Simulation summary

Compound; Space group; Functional; Free-carrier plasma frequency ω_p [eV]
Sc3P2Te; P63/mmc; r2SCAN, from the optical spectrum; 3.02
lanthanum magnesium silicide (La3Mg4Si4); Immm; r2SCAN, from the optical spectrum; 2.43